Simulation summary

rhombohedral LaCoH6 (space group R-3m, rhombohedral) by LDA => calculated band gap 1.6 eV
Na3TeF (space group Pm-3m), +1.2% uniaxial strain along [111] by SCAN0 => calculated band gap 4.3 eV
MgZnMo2N4 (space group P-3m1) by EV93 => calculated band gap 0.8 eV
rhombohedral lanthanum aluminum oxide (space group R-3c, rhombohedral), -0.8% uniaxial strain along [0001] by PBEsol+D3 => calculated band gap 3.8 eV; vs measured: unstrained LaAlO3 (perovskite, R-3c): band gap 5.6 eV
YBiO2S (space group P3m1), on the lattice of LaBiO2S by HSE06 => calculated band gap 3.2 eV
monoclinic K2Li2PtO4 (space group C2/m, monoclinic), -0.5% uniaxial strain along [001] by DSH => calculated band gap 4.8 eV
cubic ZrCr2Mn (space group F-43m, cubic) by HSE06 => calculated band gap 0.0 eV
Cs3Au2I (space group Immm), -3% uniaxial strain along [001], other dimensions held by PBEsol => calculated band gap 2.6 eV
rhombohedral Na2RbRhCl6 (space group R3, rhombohedral) by DD-r2SCANH => calculated band gap 5.6 eV
orthorhombic TlAlNP (space group Pmc2_1, orthorhombic) by LDA => calculated band gap 0.0 eV
tetragonal PbTiO3 (space group P4mm), -1% biaxial strain in the (110) plane by HLE17 => calculated band gap 1.9 eV
tetragonal ZrNi2B2 (space group I4/mmm, tetragonal) by HSE12s => calculated band gap 0.0 eV
rhombohedral Na2SrGeCl6 (space group R3, rhombohedral), on the lattice of Ag2SrGeCl6 by HSE06 => calculated band gap 5.1 eV
hexagonal SiGe (space group P-6m2, hexagonal), at 3 GPa by HSE06 => calculated band gap 0.9 eV; vs measured: Si0.5Ge0.5 (alloy, amorphous): optical gap 1.43 eV (film, hydrogenated a-Si,Ge:H, about 50 at.% Ge, magnetron sputtered, Tauc plot)
trigonal Cs3Ta2BiO9 (space group P-3m1, trigonal) by HSE12 => calculated band gap 2.3 eV
Al3B2As5 (space group R3m), +2.4% biaxial strain in the (10-10) plane by r²SCAN => calculated band gap 0.6 eV